Within PBE, thorium hexaboride (ThB₆) (Pm3̄m) is found to have a formation energy per atom of -0.5 eV atom⁻¹. Measurements on it find a formation enthalpy of -66 kcal/mol (cubic, D2_1 type, 298 K).
Within HSE06, BeSiO3 (I-42d) is found to have a formation energy per atom of -2.8 eV atom⁻¹.
Within HSE06, KYTe₂ (R3̄m) is found to have a formation energy per atom of -1.6 eV atom⁻¹.
Within r2SCAN, CaMn₃CoB (P6/mmm) is found to have a formation energy per atom of 0.0 eV atom⁻¹.